First-principles data

r2SCAN+rVV10 gives a free-standing (101) slab of polar orthorhombic (Pca21) ZrO2 with 8 cation layers (polar axis c, with 3 × (O replaced by 2 F) on each face per 37 Å² cell) (remark: not checked against measurements; it may have no barrier to the lower form; only metastable) an interplanar spacing of cation planes 1 and 2, indexed from the surface the polarization points toward of 1.790 Å, an interplanar spacing of cation planes 2 and 3, indexed from the surface the polarization points toward of 1.977 Å, an interplanar spacing of cation planes 3 and 4, indexed from the surface the polarization points toward of 1.784 Å, an interplanar spacing of cation planes 4 and 5, indexed from the surface the polarization points toward of 1.837 Å, an interplanar spacing of cation planes 5 and 6, indexed from the surface the polarization points toward of 1.877 Å and an interplanar spacing of cation planes 6 and 7, indexed from the surface the polarization points toward of 1.877 Å.
transition-state theory on optB88-vdW//r2SCAN+rVV10 gives the reaction Hf(NO3)4 → HfN4O12* (with its ring open) at a full inhibitor layer of butanethiol (bound by BuSH → C4H9S* + ½ H2; 6.1 per nm²), less one molecule per cell, on clean Cu(111) (1.48 nm² cell, gas at 10 Pa) (remark: not checked against measurements; from a constrained structure, not a true saddle; the adsorbed precursor is ionized, so this holds only at about one per cell; the inhibitors move aside, over an unknown barrier; the top may be a constrained point on the way into the layer; with estimated vibrations) an Arrhenius E_a of the reaction from the adsorbed state at 250 °C of 2.25 eV and a log10 of the surface reaction rate constant relative to the adsorbed state, k in s⁻¹, T = 250 °C of -8.3.
PBE0-D3(BJ)/SMD//B3LYP-D4 with no outer waters predicts that the aqueous conversion of [Bi(H3SiO4)(H2O)7]²⁺ (dodecahedral, singlet, ligand bound by 1 O, protonated at O ×3) to [Bi(H3SiO4)(H2O)5]²⁺ (pentagonal pyramidal, singlet, ligand bound by 1 O, protonated at O ×3) (balanced by liquid water; ligand, in any protonation state: silicate) (remark: not checked against measurements) has a change in standard Gibbs free energy at 25 °C of -6.3 kJ/mol.
PBE0-D3(BJ)//ωB97X-D3(BJ) gives the gas-phase dissociative ionization e⁻ + ZrCl(OMe)2 → ZrCl(OMe) + OCH3⁺ (rearranged) + 2 e⁻ (remark: not checked against measurements; a ground state's spin is unsure) a thermochemical onset at 0 K of 12.39 eV.